NaPF6 (R-3), neutral V_P center, supercell of 32 atoms; LDA; total spin moment per cell 5 Bohr magnetons; maximum spin magnetic moment on a single atom 0.825 Bohr magnetons
NbP(110) surface (I4_1md), 3.5 Å thick film; HSE03; workfunction 4.31 eV
osbornite (TiN), S_N center, sublattice concentration 1/16; LDA; N(E) within ~0.4 eV of EF 0.427 states/eV per atom
SrF2 (Pnma), S substituting for F (3-fold site), 1 in 16; PBEsol; total spin moment per cell 1 Bohr magnetons; maximum spin magnetic moment on a single atom 0.481 Bohr magnetons
Hf5CP2N2 (Cm); PBE; N(E) within ~0.4 eV of EF 0.325 states/eV per atom; enthalpy of mixing ΔH_mix from the I4/m end members Hf5CN4 and Hf5CP4 194.5 meV per atom
PtNiGeSi (Pmn21), (100) surface, 8.7 Å film; PBEsol; workfunction 4.88 eV
InGaSe2 (P-3m1), sheet, 3 layers; PBE0@PBE; theoretical bandgap energy 2.05 eV
TaMoS2Te2 (Cm), two-dimensional (2D) nanosheet, 2-layer stack; PBE+D3(BJ); theoretical bandgap energy 0.00 eV
Hf2ZrS4Te2 (C2/m), two-dimensional (2D) nanosheet, 2-layer stack; r2SCAN; conduction band minimum below the vacuum level 5.07 eV
LiMnS2(11-20) surface (R-3m), 3.5 Å thick film; PBE (remark: not the ground state); net magnetization 1.00 Bohr magnetons per atom
Ga2AlAsSb2 (P3m1); PBEsol; bulk elastic modulus 57 GPa
TiPtSi2(100) surface (Pmn2_1), 8.1 Å thick film; optB88-vdW; workfunction 4.69 eV
GaAl2N3 (P3m1), Sn_Ga center, sublattice concentration 1/4; RPBE (remark: doubtful); total spin moment per cell 0.487 Bohr magnetons; maximum spin magnetic moment on a single atom 0.064 Bohr magnetons
BiTeCl (P6_3mc), two-dimensional (2D) nanosheet, 1L nanosheet; PBE+D3(BJ); mean nearest-neighbour (NN) spacing 2.971 Å; vertical height h between the lowest and highest atoms 3.420 Å; lattice parameter along the a axis 4.239 Å
Sb2Se2Te (R3m), two-dimensional (2D) nanosheet, 1L nanosheet; PBEsol; theoretical lowest direct bandgap 0.970 eV
Bi-I(0001) surface, 3.9 Å thick film; revPBE (remark: doubtful: it includes the strain energy of another functional's geometry); specific surface energy 0.02 J/m² [experimental value: Bi (phase not stated): mean surface energy = 0.5 J/m² (513 K)]
WMo2(10-10) surface (P-3m1), 11.5 Å thick film; LDA; N(E) within ~0.2 eV of EF 0.693 states/eV per atom
ordered Ta0.5Nb0.5N(11-20) surface (P-6m2), 7.4 Å thick film; PBEsol; N(E) within ~0.2 eV of EF 0.478 states/eV per atom
B3PSb2 (P3m1), +1% biaxial epitaxial strain on (0001), i.e. {111} referred to the cubic parent cell; PBEsol; lattice parameter along the a axis 3.580 Å; c-axis lattice parameter 8.676 Å
normal spinel MgIn2O4; PBE; lattice parameter along the a axis 9.051 Å; density ρ 5.696 g/cm³; mean nearest-neighbour (NN) spacing 2.096 Å; average bond length from Mg to its 4 closest atoms 2.049 Å [experimental value: a = 8.81 Å (spinel)]
CsCl-type RuAl; PW91; N(E) within ~0.4 eV of EF 0.732 states/eV per atom
InAl2GaO6 (R3); PBEsol; density ρ 5.720 g/cm³; mean nearest-neighbour (NN) spacing 1.911 Å; lattice parameter along the a axis 5.022 Å; c-axis lattice parameter 13.34 Å; average bond length from Ga to its 6 closest atoms 2.015 Å; average bond length from Al to its 6 closest atoms 1.935 Å
CuIn5O8 (F-43m); r2SCAN+rVV10; N(E) within ~0.4 eV of EF 0.205 states/eV per atom
HfSeTe, Sb_Se center in a sheet, Sb doping level: 25%; r2SCAN; N(E) within ~0.4 eV of EF 0.209 states/eV per atom
Ge-III(001) surface, d_slab = 5.3 Å, hydrogen termination; r2SCAN (remark: doubtful: it includes the strain energy of another functional's geometry); γ (relative to bulk and molecular H2) 0.418 J/m²
CsLaS2 (R-3m), neutral V_La center, +2% biaxial epitaxial strain on (0001) (ordered-phase indexing), 28-atom simulation cell; B3LYP; theoretical largest eigenvalue gap in the neighborhood of the Fermi level 2.998 eV; theoretical HOMO-LUMO energy gap ΔEHL 0.911 eV; total spin moment per cell 3 Bohr magnetons; maximum spin magnetic moment on a single atom 0.269 Bohr magnetons
CdSn2O3(100) surface (C2/m), 13.7 Å thick film; r2SCAN; valence band maximum below the vacuum level 4.21 eV
RuB2-type OsB2(100) surface, 7.2 Å thick film; PBEsol; workfunction 5.16 eV
Fe2PtPd(100) surface (I4/mmm), 5.7 Å thick film; PBEsol; N(E) within ~0.2 eV of EF 0.891 states/eV per atom; spin polarization near the Fermi level -66.93 %; maximum spin magnetic moment on a single atom 3.124 Bohr magnetons
LiMg2 (P63/mmc), (0001) surface, 22.7 Å film; PBE; specific surface energy 0.69 J/m²
Sn2Se3S, V substituting for Sn (next to 6 Se) in a sheet, 1 in 12; PBE; workfunction 6.00 eV
Ti2RuCu(110) surface (P4/mmm), 4.3 Å thick film; r2SCAN; specific surface energy 2.02 J/m²